Compound & Space group & System & Theory & Remark & Result & experiment \\
\hline
COTe & R3m & - & r2SCAN+D3(BJ) & - & second-order elastic constant C13 1.51 GPa; second-order elastic constant C33 31.25 GPa; second-order elastic constant C44 3.01 GPa; ν_VRH 0.236 & - \\
TaMnPtRh & I-4m2 & - & PBEsol+DMFT & - & largest persistent d-electron local moment in the paramagnet 3.057 μ_B; largest equal-time local magnetic moment of any d shell 3.333 μ_B & - \\
Tl2O & R-3m & - & SCAN & doubtful: it includes the strain energy of another functional's geometry & heat of formation -0.66 eV per atom & formation enthalpy -178.7 kJ/mol (298 K) \\
TaSi3C4 & Amm2 & 6 GPa & DFT (r2SCAN) & - & a-axis lattice constant 3.120 Å; lattice parameter b 6.355 Å; lattice parameter c 8.939 Å; mass density 5.869 g/cc; mean nearest-neighbour distance 1.903 Å & - \\
CaVNO2 & I4/mcm & - & DFT (r2SCAN) & - & average DOS within approximately ±0.2 eV of the Fermi level 0.100 states/eV per atom & - \\
GeS2 & I-42d & uniaxial strain ε = +3% along [001] & RS-DDH & - & calculated Eg (direct) 4.135 eV & - \\
VCoSi & R-3m & - & HISS+SOC & - & calculated band gap Eg 0.75 eV & - \\
La2MnPd3P4 & P-4m2 & - & DFT-PBEsol & not the ground state & bulk modulus B 124 GPa & - \\
Fr3YLu2S6 & C2/m & 4 GPa & hybrid DFT (HSE06) & - & calculated band gap Eg 2.80 eV & - \\
In4AlP5 & I-4m2 & - & GFN1-xTB (tight binding) & without LO-TO splitting & ω_max(Γ) 366 cm^-1 & - \\
Ta2V3N5 & P-6m2 & - & SevenNet-l3i5 (machine-learned potential) & - & modulus of rigidity (Hill average) 54.39 GPa; Hill-averaged Young's modulus 154.0 GPa; second-order elastic constant C11 442.5 GPa; second-order elastic constant C12 295.1 GPa; second-order elastic constant C13 139.9 GPa; second-order elastic constant C33 713.2 GPa & - \\
TiAl8 & I4/mmm & - & MS2 & - & cell volume per atom 16.2 Å^3/atom & - \\